* RhAg8 in I4/mmm: GGA-PBEsol average volume per atom 16.2 Å3/atom
* Ag5 Cu4 (10-10) surface in P-3m1, No. 164, 9.6 Å film: GGA-PBEsol work function Φ 4.44 eV
* 8H-SiC in P63mc, Pd substituting for Si (site 1 of 4), 12.5% Pd: TASK (remark: doubtful) net spin magnetisation per cell 0.423 μ_B, largest atomic spin magnetic moment 0.124 μ_B
* ordered Ba0.5Sr0.5MgIn3 in C222, No. 21: r²SCAN vt (polycrystal) 2.276 km/s, Debye temperature derived from elastic moduli 244.7 K
* Cd2 Hg1 O3 (010) surface in Imm2, No. 44, 5.4 Å film: HISS+SOC electron affinity χ 4.68 eV
* Ge2 Mo1 Si4 W2 (110) surface in I4mm, No. 107, 6.9 Å film: r²SCAN surface energy σ 2.17 J/m^2
* ordered MgHf0.5Zr0.5Rh2 in P4/mmm, No. 123: HSE N(E) within ~0.4 eV of EF 0.189 states/eV per atom
* ordered CdS0.5Se0.5 in Pmm2, No. 25, point defect Bi_S (site 2 of 2), 1 in 6: r²SCAN energy of substitution 2.97 eV